Computed values

Within ωB97M-V//ωB97X-D3(BJ), gaseous Hf(OMe)3(SMe2) (name: (dimethyl sulfide)trimethoxohafnium) (remark: not checked against measurements) is found to have an EA (adiabatic, anion made up of loosely associated fragments) of 0.27 eV. Within ωB97M-V//ωB97X-D3(BJ), gaseous P(NH2)(NHtBu) (name: amido(tert-butylamido)phosphorus) (remark: not checked against measurements) is found to have an adiabatic electron affinity of 0.49 eV. Within CCSD(T)//ωB97X-D3(BJ), gaseous SiPhF3 (name: trifluoro(phenyl)silane) (remark: not checked against measurements; the ion is at best metastable; a dipole-bound anion wouldn't show in this basis) is found to have an adiabatic electron affinity of -0.08 eV. Within r²SCAN-D4//ωB97X-D3(BJ), gaseous S(NEt2)2 (name: bis(diethylamido)sulfur) (remark: not checked against measurements; the ion is at best metastable) is found to have an EA (adiabatic, anion made up of loosely associated fragments) of -0.04 eV and a VDE of the anionic complex of weakly interacting fragments of 1.96 eV. gaseous OsO (name: osmium monoxide) was studied in PBE0-D3(BJ)//ωB97X-D3(BJ) (remark: not checked against measurements; a ground state's spin is unsure; lacks the spin-orbit correction; this method's vertical and adiabatic electronic energies are in an impossible order, so at least one is poor), where its adiabatic electron affinity equals 2.04 eV. Within ωB97M-V//ωB97X-D3(BJ), gaseous TiCl4(OH2) (name: aquatetrachlorotitanium) (remark: not checked against measurements; unsure, as CCSD(T) disagrees) is found to have an adiabatic electron affinity of 3.10 eV. gaseous BMe(Me-amd) (name: (N,N'-dimethylacetamidinato)(methyl)boron) was studied in ωB97M-V//ωB97X-D3(BJ) (remark: not checked against measurements), where its adiabatic electron affinity equals 0.12 eV.